Simulation summary

HSE06 run on N on O's site near the interface of amorphous HfO2 on amorphous InGaZn4O7, 0.2 Å into the amorphous InGaZn4O7 from interface 2, at a site bonded to 2 Hf + 1 Zn (remark: one site in one model; one charge is only metastable; the glass itself may hold the carrier; this method missed its lab check) finished: ε(+1/0) − E_VBM, a-InGaZn4O7 = 2.51 eV, energy from the +1/0 transition level up to the amorphous InGaZn4O7 CBM = -0.04 eV, ε(+1/0) − E_VBM, a-HfO2 = 2.53 eV, energy from the +1/0 transition level up to the amorphous HfO2 CBM = 3.02 eV, ε(0/-1) − E_VBM, a-InGaZn4O7 = 2.66 eV, energy from the 0/-1 transition level up to the amorphous InGaZn4O7 CBM = -0.19 eV